{"compound": "indium bismuthide (InBi)", "space_group": "#129", "system": "(100) surface, film thickness 9.9 Å", "method": "PW91", "E_vac − EF [eV]": 3.99}
{"compound": "(100) Ge3NiPt2Ti3 surface", "space_group": "#119", "system": "film thickness 8.3 Å", "method": "DFT (PBE)", "E_vac − EF [eV]": 4.12}